Ge15TcTe8Se8 (P1) was studied in r2SCAN, where its density ρ equals 5.75 g/cm^3, its energy above the lowest-energy combination of other phases equals 137 meV atom⁻¹ and its cohesive energy equals 3.25 eV/atom.
Within r2SCAN, Ti5CO2N2 (R-3m, no. 166) is found to have a density ρ of 5.30 g/cm^3, an energy above the lowest-energy combination of other phases of 45 meV atom⁻¹, a cohesive energy of 6.71 eV/atom and a D(E_F) of 0.51 per eV per atom.
LuPdIn (P-62m) was studied in r2SCAN, where its density ρ equals 10.58 g/cm^3, its energy above the lowest-energy combination of other phases equals -29 meV atom⁻¹, its cohesive energy equals 4.47 eV/atom and its D(E_F) equals 0.70 per eV per atom.
orthorhombic aluminium molybdate was studied in r2SCAN, where its density ρ equals 3.42 g/cm^3, its energy above the lowest-energy combination of other phases equals -28 meV atom⁻¹ and its cohesive energy equals 5.88 eV/atom.
Within r2SCAN, tetragonal Sr2MgTeO6 is found to have a density ρ of 5.67 g/cm^3, an energy above the lowest-energy combination of other phases of -64 meV atom⁻¹ and a cohesive energy of 5.01 eV/atom.
Pb2Pa2O7 (Fd-3m, no. 227) was studied in r2SCAN, where its density ρ equals 8.78 g/cm^3, its energy above the lowest-energy combination of other phases equals 76 meV atom⁻¹ and its cohesive energy equals 6.31 eV/atom.
In2SiSe (I-42d, no. 122) was studied in r2SCAN+rVV10, where its density ρ equals 4.89 g/cm^3, its energy above the lowest-energy combination of other phases equals 89 meV atom⁻¹ and its cohesive energy equals 3.44 eV/atom.
SrAg3As2 (C2/m) was studied in r2SCAN+rVV10, where its density ρ equals 7.32 g/cm^3, its cohesive energy equals 3.31 eV/atom and its D(E_F) equals 0.562 per eV per atom.
Be36(CPN)(CN2)35 (Fmm2) was studied in r2SCAN, where its density ρ equals 2.15 g/cm^3, its energy above the lowest-energy combination of other phases equals 95 meV atom⁻¹ and its cohesive energy equals 5.75 eV/atom.
Within r2SCAN, Hf2Zr2O (Cmce, no. 64) is found to have a density ρ of 9.86 g/cm^3, an energy above the lowest-energy combination of other phases of 15 meV atom⁻¹, a cohesive energy of 6.59 eV/atom and a D(E_F) of 0.47 per eV per atom.
zinc-blende InP (F-43m) was studied in r2SCAN+rVV10, where its density ρ equals 4.75 g/cm^3, its energy above the lowest-energy combination of other phases equals -251 meV atom⁻¹ and its cohesive energy equals 3.45 eV/atom. When it is measured, the density is 4.789 g/cm³ (zincblende) and the cohesive energy is 3.3 eV per atom (zincblende).
TiAs2O7 (C2/c) was studied in r2SCAN, where its density ρ equals 4.07 g/cm^3, its energy above the lowest-energy combination of other phases equals 5 meV atom⁻¹ and its cohesive energy equals 4.88 eV/atom.
Within r2SCAN+rVV10, KCuIn2Se4 (Cmcm) is found to have a density ρ of 5.52 g/cm^3, an energy above the lowest-energy combination of other phases of 111 meV atom⁻¹, a cohesive energy of 3.36 eV/atom and a D(E_F) of 0.25 per eV per atom.
Y4MgO6 (Cmcm) was studied in r2SCAN, where its density ρ equals 5.33 g/cm^3, its energy above the lowest-energy combination of other phases equals 336 meV atom⁻¹, its cohesive energy equals 6.39 eV/atom and its D(E_F) equals 0.18 per eV per atom.
6-manganese tetraphosphide was studied in r2SCAN, where its density ρ equals 4.10 g/cm^3, its energy above the lowest-energy combination of other phases equals -70 meV atom⁻¹ and its cohesive energy equals 3.70 eV/atom. In experiments on it, the density is 4.07 g/cm³ (triclinic 6-layer (6L), 298 K, X-ray density).
Within r2SCAN+rVV10, Sc2NiSi (Fm-3m, no. 225) is found to have a density ρ of 4.45 g/cm^3, a cohesive energy of 5.12 eV/atom and a D(E_F) of 0.449 per eV per atom.
Within r2SCAN, Hf3SnO8 (P1, no. 1) is found to have a density ρ of 9.29 g/cm^3, an energy above the lowest-energy combination of other phases of 34 meV atom⁻¹ and a cohesive energy of 7.04 eV/atom.
Within r2SCAN, RaSr2O3 (P-3m1, no. 164) is found to have a density ρ of 6.50 g/cm^3, an energy above the lowest-energy combination of other phases of 44 meV atom⁻¹ and a cohesive energy of 5.03 eV/atom.
Within r2SCAN, TiGe (Fm-3m, no. 225) (spin-restricted) is found to have a density ρ of 5.78 g/cm^3, a cohesive energy of 4.82 eV/atom and a D(E_F) of 0.226 per eV per atom. In experiments on TiGe (orthorhombic, Pmm2), the density is 5.86 g/cm³.
Within r2SCAN, chalcopyrite NaPN2 is found to have a density ρ of 3.17 g/cm^3, an energy above the lowest-energy combination of other phases of -210 meV atom⁻¹ and a cohesive energy of 4.31 eV/atom.
Within r2SCAN+rVV10, CsAuTe2Se (C2/c, no. 15) is found to have a density ρ of 6.19 g/cm^3, an energy above the lowest-energy combination of other phases of 53 meV atom⁻¹ and a cohesive energy of 2.97 eV/atom.
Within r2SCAN+rVV10, Cs4CaI6 (R-3c, no. 167) is found to have a density ρ of 4.06 g/cm^3, an energy above the lowest-energy combination of other phases of 4 meV atom⁻¹ and a cohesive energy of 3.10 eV/atom.
Within r2SCAN, ordered CdTe0.25S0.75 (P-43m, no. 215) is found to have a density ρ of 5.07 g/cm^3, an energy above the lowest-energy combination of other phases of 34 meV atom⁻¹ and a cohesive energy of 2.64 eV/atom.
Within r2SCAN+U, nickel(II) tellurite (Pnma, no. 62) is found to have a density ρ of 6.63 g/cm^3 and an energy above the lowest-energy combination of other phases of 44 meV atom⁻¹.